Calculated properties

Compound & Case & Functional & Remark & ΔE relative to the polar Pca2_1 phase [meV per formula unit] \\
\hline
monoclinic (P21/c) ZrO2 with Ce on 9.38% of the cation sites & stress-free, one quasi-random Zr29Ce3O64 cell & HSE06 on r²SCAN+rVV10 geometries & not checked against measurements & -43.4 \\
monoclinic (P21/c) Hf0.5Zr0.5O2 with Cd on 9.38% of the cation sites and compensating vacancies on 4.69% of the O sites & stress-free, one quasi-random Zr15Hf14Cd3O61 cell & DFT-PBEsol & not checked against measurements; the polar phase is strongly distorted; a more distorted form of the stress-free polar phase is lower & -41.8 \\
P42/nmc HfO$_2$ containing 3.12 cation% La, 3.12 cation% Al and compensating vacancies on 1.56% of O sites & 0 GPa, Hf$_{30}$LaAlO$_{63}$ quasirandom supercell, single configuration & r²SCAN+rVV10 & this method missed its lab check; the tetragonal cell is distorted, and is tetragonal only on average & 10.8 \\
P42/nmc ZrO$_2$ containing 3.12 cation% Gd, 3.12 cation% Ga and compensating vacancies on 1.56% of O sites & 0 GPa, Zr$_{30}$GdGaO$_{63}$ quasirandom supercell, single configuration & DFT-r2SCAN & the same calculation in r2SCAN+rVV10 missed its lab check & -4.0 \\
non-polar orthorhombic (Pbcn) HfO2 with V on 12.5% of the cation sites and N on 6.25% of the anion sites & stress-free, one quasi-random Hf28V4O60N4 cell & DFT-PBEsol & not checked against measurements & 23.4 \\
antipolar orthorhombic (Pbca) ZrO2 with Ca on 3.12% of the cation sites and Mo on 3.12% of the cation sites & stress-free, one quasi-random Zr30CaMoO64 cell & DFT-PBEsol & not checked against measurements & -11.8 \\
monoclinic P21/c Hf$_{0.5}$Zr$_{0.5}$O$_2$ with uncompensated V_O on 1.56% of the O sites & 0 GPa, Hf$_{16}$Zr$_{16}$O$_{63}$ quasirandom supercell, single configuration & DFT (LDA) & not checked against measurements & -37.8 \\
Sb-doped Pbcn Hf$_{0.5}$Zr$_{0.5}$O$_2$ (12.5 cat.% Sb) with compensating O vacancies on 3.12% of O sites & 0 GPa, Hf$_{14}$Zr$_{14}$Sb$_4$O$_{62}$ quasirandom supercell, single configuration & DFT-PBEsol & not checked against measurements & 58.6 \\